Crystal	Symmetry	Theory	Remark	Mixing energy relative to Hg2Zn3S2Te3 and Hg2Mg3S2Te3 in the Cm structure [meV/atom]
Hg4Mg5ZnS4Te6	Pm	DFT-r2SCAN	doubtful: it includes the strain energy of another functional's geometry	-8.209